AgCu8 [I4/mmm] / EAM (force field) / elastic tensor component C44 72.08 GPa / Voigt-Reuss-Hill Poisson ratio ν_VRH 0.348 / longitudinal sound speed in the polycrystalline material 4.742 km/s / polycrystalline transverse sound velocity 2.287 km/s / Debye temperature ΘD from the average sound velocity 330.0 K
Sr2IrGaN [P4/mmm] / SevenNet-l3i5 (machine-learned potential) / elastic tensor component C44 21.12 GPa / Voigt-Reuss-Hill Poisson ratio ν_VRH 0.311 / longitudinal sound speed in the polycrystalline material 3.981 km/s / polycrystalline transverse sound velocity 2.084 km/s / Debye temperature ΘD from the average sound velocity 243.4 K
ordered In1.5Al0.5O3 [R-3] / GGA-PBEsol / elastic tensor component C44 70.41 GPa / Voigt-Reuss-Hill Poisson ratio ν_VRH 0.314 / longitudinal sound speed in the polycrystalline material 6.396 km/s / polycrystalline transverse sound velocity 3.334 km/s / Debye temperature ΘD from the average sound velocity 486.9 K
NbW2Ir3 [P4/mmm] / PET-OMat-S (machine-learned potential) / elastic tensor component C44 181.9 GPa / Voigt-Reuss-Hill Poisson ratio ν_VRH 0.278 / longitudinal sound speed in the polycrystalline material 5.234 km/s / polycrystalline transverse sound velocity 2.902 km/s / Debye temperature ΘD from the average sound velocity 385.9 K
ScNaTe2 [P-3m1] / PET-OMat-S (machine-learned potential) / elastic tensor component C44 15.69 GPa / Voigt-Reuss-Hill Poisson ratio ν_VRH 0.259 / longitudinal sound speed in the polycrystalline material 3.542 km/s / polycrystalline transverse sound velocity 2.020 km/s / Debye temperature ΘD from the average sound velocity 216.2 K
Cu6InSb [P-6m2] / PET-OMat-S (machine-learned potential) / elastic tensor component C44 58.78 GPa / Voigt-Reuss-Hill Poisson ratio ν_VRH 0.292 / longitudinal sound speed in the polycrystalline material 4.257 km/s / polycrystalline transverse sound velocity 2.305 km/s / Debye temperature ΘD from the average sound velocity 313.4 K
Ca3Sr3As4P2 [P-62m] / GGA-PBEsol / elastic tensor component C44 31.21 GPa / Voigt-Reuss-Hill Poisson ratio ν_VRH 0.252 / longitudinal sound speed in the polycrystalline material 4.744 km/s / polycrystalline transverse sound velocity 2.731 km/s / Debye temperature ΘD from the average sound velocity 301.9 K
Mg2CdHg4Se7 [R3m] / GGA-PBEsol / elastic tensor component C44 12.47 GPa / Voigt-Reuss-Hill Poisson ratio ν_VRH 0.369 / longitudinal sound speed in the polycrystalline material 3.276 km/s / polycrystalline transverse sound velocity 1.493 km/s / Debye temperature ΘD from the average sound velocity 165.1 K
SrSnS2 [P4/mmm] / GGA-PBEsol / elastic tensor component C44 16.10 GPa / Voigt-Reuss-Hill Poisson ratio ν_VRH 0.280 / longitudinal sound speed in the polycrystalline material 4.674 km/s / polycrystalline transverse sound velocity 2.583 km/s / Debye temperature ΘD from the average sound velocity 292.2 K
ZnZrRuRh [F-43m] / GGA-PBEsol / elastic tensor component C44 87.70 GPa / free-carrier plasma energy averaged over all directions 4.957 eV / orientation-averaged ρλ product 9.637 10⁻¹⁶ Ω m² / Voigt-Reuss-Hill Poisson ratio ν_VRH 0.334 / longitudinal sound speed in the polycrystalline material 5.436 km/s / polycrystalline transverse sound velocity 2.716 km/s
Mo4GaGe [P4/mmm] / MACE-MPA-0 (machine-learned potential) / elastic tensor component C44 81.48 GPa / Voigt-Reuss-Hill Poisson ratio ν_VRH 0.342 / longitudinal sound speed in the polycrystalline material 5.852 km/s / polycrystalline transverse sound velocity 2.867 km/s / Debye temperature ΘD from the average sound velocity 386.3 K
NaIBr2 [P6_3/mmc] / MACE-MPA-0 (machine-learned potential) / elastic tensor component C44 3.02 GPa / Voigt-Reuss-Hill Poisson ratio ν_VRH 0.326
Ir2CoGa [P4/mmm] / HSE (remark: not the ground state; doubtful) / elastic tensor component C44 109.8 GPa / Voigt-Reuss-Hill Poisson ratio ν_VRH 0.356 / longitudinal sound speed in the polycrystalline material 4.764 km/s / polycrystalline transverse sound velocity 2.250 km/s / Debye temperature ΘD from the average sound velocity 316.7 K
AgNi7 [P4/mmm] / SevenNet-l3i5 (machine-learned potential) / elastic tensor component C44 91.62 GPa / Voigt-Reuss-Hill Poisson ratio ν_VRH 0.336 / longitudinal sound speed in the polycrystalline material 5.462 km/s / polycrystalline transverse sound velocity 2.713 km/s / Debye temperature ΘD from the average sound velocity 398.6 K
BaMgCu2P2 [P-3m1] / HSE12s / elastic tensor component C44 38.69 GPa / Voigt-Reuss-Hill Poisson ratio ν_VRH 0.273 / longitudinal sound speed in the polycrystalline material 4.964 km/s / polycrystalline transverse sound velocity 2.775 km/s / Debye temperature ΘD from the average sound velocity 345.1 K
Zr6PtSi2 [P-62m] / PET-MAD-S 1.6 (machine-learned potential) / elastic tensor component C44 66.18 GPa / Voigt-Reuss-Hill Poisson ratio ν_VRH 0.317 / longitudinal sound speed in the polycrystalline material 4.925 km/s / polycrystalline transverse sound velocity 2.548 km/s / Debye temperature ΘD from the average sound velocity 311.9 K
B4CO4 [I-4] / PET-OMAD-S (machine-learned potential) / elastic tensor component C44 280.3 GPa / Voigt-Reuss-Hill Poisson ratio ν_VRH 0.160 / longitudinal sound speed in the polycrystalline material 12.72 km/s / polycrystalline transverse sound velocity 8.099 km/s / Debye temperature ΘD from the average sound velocity 1409 K
ScPt2Ga [P6_3/mmc] / PET-MAD-S 1.6 (machine-learned potential) / elastic tensor component C44 50.05 GPa / Voigt-Reuss-Hill Poisson ratio ν_VRH 0.328 / longitudinal sound speed in the polycrystalline material 4.312 km/s / polycrystalline transverse sound velocity 2.180 km/s / Debye temperature ΘD from the average sound velocity 282.8 K
strontium thioindate [I422] / PET-MAD-S 1.6+D3(BJ) (machine-learned potential) / elastic tensor component C44 17.12 GPa / Voigt-Reuss-Hill Poisson ratio ν_VRH 0.265 / longitudinal sound speed in the polycrystalline material 3.963 km/s / polycrystalline transverse sound velocity 2.242 km/s / Debye temperature ΘD from the average sound velocity 251.9 K
Pb2CdSnSe4 [R-3m] / GGA-PBEsol / elastic tensor component C44 32.29 GPa / Voigt-Reuss-Hill Poisson ratio ν_VRH 0.316 / longitudinal sound speed in the polycrystalline material 3.463 km/s / polycrystalline transverse sound velocity 1.796 km/s / Debye temperature ΘD from the average sound velocity 201.3 K
BaSr2Mg [P4/mmm] / MACE-MPA-0 (machine-learned potential) / elastic tensor component C44 11.77 GPa / Voigt-Reuss-Hill Poisson ratio ν_VRH 0.235 / longitudinal sound speed in the polycrystalline material 3.023 km/s / polycrystalline transverse sound velocity 1.778 km/s / Debye temperature ΘD from the average sound velocity 161.9 K
PtCu2Al [I-4m2] / MACE-MPA-0 (machine-learned potential) / elastic tensor component C44 79.03 GPa / Voigt-Reuss-Hill Poisson ratio ν_VRH 0.352 / longitudinal sound speed in the polycrystalline material 4.574 km/s / polycrystalline transverse sound velocity 2.185 km/s / Debye temperature ΘD from the average sound velocity 308.7 K
CoPdSi4 [R-3m] / PET-OMat-S (machine-learned potential) / elastic tensor component C44 49.46 GPa / Voigt-Reuss-Hill Poisson ratio ν_VRH 0.357 / longitudinal sound speed in the polycrystalline material 6.108 km/s / polycrystalline transverse sound velocity 2.881 km/s / Debye temperature ΘD from the average sound velocity 396.7 K
CoNiGe4 [R-3m] / MACE-MPA-0 (machine-learned potential) / elastic tensor component C44 43.80 GPa / Voigt-Reuss-Hill Poisson ratio ν_VRH 0.352 / longitudinal sound speed in the polycrystalline material 4.954 km/s / polycrystalline transverse sound velocity 2.370 km/s / Debye temperature ΘD from the average sound velocity 318.0 K